First-principles data

tetragonal CoPt₂ (I4/mmm) by r²SCAN => total magnetic moment per atom 0.92 Bohr magnetons per atom
rhombohedral Zr₁₂As₁₃ (R-3m) by r²SCAN => D_calc 6.70 g/cc, ΔE vs. competing phases 42 meV/atom, E_coh per atom 5.47 eV atom⁻¹, electronic DOS g(E_F) 0.41 per eV per atom